Simulation summary

Crystal  System  Functional  Remark  Polarisation switching barrier [meV per formula unit]
wurtzite AlN with Sc on 25% of the cation sites  (0001) film at -1% biaxial strain, one quasi-random Al36Sc12N48 cell, lowest unconstrained path found for polarization reversal in 48 formula units  DFT (r2SCAN)  not checked against measurements  80.4